Compound, Case, Theory, Remark, Binding energy (positive if bound) relative to 4 separate atoms of interstitial H 6.8 Å into the Si (Fermi level at the CBM of Si0.75Ge0.25) [eV]
Si vacancy with added 4 H near the interface of pseudomorphic Si0.75Ge0.25 on Si(001), "in the silicon, 3.4 Å away from interface 1", HSE06 hybrid DFT, one site in one model; not checked against measurements, 7.39